DFT results

- SrYRh6B4 (#47): r2SCAN unscreened plasma frequency 3.43 eV, r.m.s. Fermi speed 4.27 ×10⁵ m/s, ρ_0λ product 19.8 ×10⁻¹⁶ Ω m², minimum plasma frequency 2.86 eV, highest plasma frequency ω_p in any direction 4.20 eV, product of resistivity and electron mean free path along the most favourable axis 13.7 ×10⁻¹⁶ Ω m²
- SrPt5Ga2 (#71): r2SCAN atomic volume 17.8 A^3/atom